compound & system & method & remark & O 1s BE shift (initial state only) vs. mean O BE of the defect-free film [eV] & initial-state chemical shift of the O 1s XPS binding energy from the same atom's defect-free value [eV] \\
\hline
low-density amorphous structure of InGaZnO$_4$ at 5.24 grams per cubic centimetre & O atom (bonded to 2 In and 1 Ga; 3.65 Å from the defect) at an O vacancy (charge 0; the missing O was bonded to 1 In and 3 Zn; nearest metals Zn at 1.8 Å, In at 1.9 Å, Zn at 2.3 Å and Zn at 2.7 Å) & r²SCAN & not checked against measurements; a learned potential made the glass; with the core hole its sign may differ & -0.63 & -0.29 \\